Simulation summary

ωB97X-D3(BJ) predicts that the gas-phase adduct of WOCl₄ with CH₃SH preceding protonolysis to WO(CH₃S)Cl₃ and HCl (in the singlet electronic state) has a H–Cl distance (bond formed in the reaction) of 2.97 angstrom and a Mayer bond order (MBO) of the H–Cl bond created during the reaction of 0.00.